Formula & Symmetry & Case & Method & Remark & Substitution energy [eV] \\
\hline
Ca3HfZr2N6 & C2/m & As substitutional on N (next to 3 Ca, 2 Hf and 1 Zr), 1-in-18 replacement & DFT (r2SCAN) & - & 3.47 \\
Y2TeSe & P4mm & Br substitutional on Te, 1-in-8 replacement & DFT (r2SCAN) & - & 0.48 \\
Zr2BiAs & P63/mmc & In substitutional on Bi, 1-in-8 replacement & r2SCAN+SOC & doubtful: it includes the strain energy of another functional's geometry & 1.12 \\
Sc2InSe & R-3m & Ga substitutional on In, 1-in-7 replacement & DFT (PBEsol) & - & -0.02 \\
Rh3Cu & I4/mmm & Ni substitutional on Cu, 1-in-8 replacement & MACE-MPA-0 (machine-learned potential) & - & -0.04 \\
Ba2CdSe3 & Pnma & Bi substitutional on Cd, 1-in-8 replacement & DFT (PBEsol) & doubtful & 2.11 \\
Sc6ZnSnN8 & P-42m & Y substitutional on Sc (site 2 of 3), 1-in-12 replacement & hybrid DFT (HSE06) & doubtful: it includes the strain energy of another functional's geometry & 0.57 \\
TiCoNiCu & Pmmm & Au substitutional on Ni, 1-in-8 replacement & hybrid DFT (HSE06) & - & 0.94 \\
Ti2ZnN MAX phase & - & Mo substitutional on Ti, 1-in-16 replacement & hybrid DFT (HSE06) & - & 1.86 \\
Ag2HgSnS2Se2 & C2 & Br substitutional on S, 1-in-8 replacement & MS2 & doubtful: it includes the strain energy of another functional's geometry & 0.23 \\
Mg2Ir5GaB2 & P4/mbm & Al substitutional on Ga, 1-in-4 replacement & DFT (r2SCAN) & - & -0.82 \\
Ba4Al5 & P63/mmc & Cs substituting for Ba (10-fold site), 1 in 16 & r2SCAN+D4 & doubtful: the cells may be in different spin or electronic states, so their differences needn't come from the stated change & 0.60 \\
Sn2TiO4 & P42/mbc & Pt substituting for Sn, 1 in 8 & r2SCAN-L & doubtful: it includes the strain energy of another functional's geometry & 4.10 \\
WMo4N5 & P-6m2 & C substituting for N (site 3 of 3), 1 in 20 & DFT-LDA & doubtful: it includes the strain energy of another functional's geometry & 0.85 \\
BeB2C2 & Pmmn & Hg substituting for B (site 3 of 3), 1 in 16 & DFT (PBEsol) & - & 7.88 \\
Nb5Si3 & Fmmm & Hf substituting for Nb (4-fold site), 1 in 20 & DFT (PBEsol) & - & -0.05 \\
Zr2O & P-3m1 & N substitutional on O, 1-in-9 replacement & r2SCAN+D3(BJ)-ATM & - & 1.55 \\
NbV4B6 & Cmmm & Fe substitutional on vanadium (site 2 of 2), 1-in-16 replacement & MS-PBEl & doubtful: it includes the strain energy of another functional's geometry & 1.61 \\
CdF2 & P42/mnm & Ga substitutional on Cd, 1-in-8 replacement & MACE-MPA-0+D3(BJ) (machine-learned potential) & - & -1.11 \\
Pt7Ni & Fm-3m & Ag substitutional on Ni, 1-in-4 replacement & DFT (PBEsol) & - & 0.18 \\
Ti3GeN2 & P63/mmc & As substituting for N, 1 in 16 & DFT-LDA & doubtful: it includes the strain energy of another functional's geometry & 5.86 \\
trigonal GeSb4Te7 & - & Lu substitutional on Sb (site 1 of 2), 1-in-12 replacement & hybrid DFT (HSE06) & doubtful: it includes the strain energy of another functional's geometry & -3.56 \\
CaNi3O4 & Pm-3n & S substitutional on O, 1-in-16 replacement & DFT-LDA & doubtful: it includes the strain energy of another functional's geometry & 3.04 \\
Co2AlSi2 & P-3m1 & Sb substitutional on Al, 1-in-6 replacement & hybrid DFT (HSE06) & doubtful: it includes the strain energy of another functional's geometry & 2.29 \\
orthorhombic Cu2ZnSiSe4 & - & Ni substitutional on Si, 1-in-4 replacement & r2SCAN+rVV10 & doubtful: it includes the strain energy of another functional's geometry & 1.18 \\
SrAg6F8 & R-3 & Cl substitutional on F (7-fold site), 1-in-24 replacement & hybrid DFT (HSE06) & doubtful: it includes the strain energy of another functional's geometry & 1.20 \\
CdI2-type HfTe2 & - & Pb substitutional on Hf, 1-in-9 replacement & HSE06+D3(BJ) & - & 3.42 \\
La2OS2 & Ibam & Se substitutional on O, 1-in-6 replacement & hybrid DFT (HSE06) & doubtful: it includes the strain energy of another functional's geometry & 4.76 \\
Zr5NbC6 & C2/m & Si substitutional on C (site 2 of 2), 1-in-18 replacement & rev-vdW-DF2 & doubtful: it includes the strain energy of another functional's geometry & 2.61 \\
Sr2Ag2SeTeF2 & P4mm & K substituting for Sr (site 1 of 2), 1 in 8 & DFT (r2SCAN) & - & 2.55 \\
GaAl4P2As3 & Cm & Zn substituting for Al (site 3 of 4), 1 in 12 & OFR2 & doubtful: it includes the strain energy of another functional's geometry & 1.38 \\
YSc4Hf & Amm2 & Ta substitutional on Y, 1-in-6 replacement & DFT (PBEsol) & - & 0.61 \\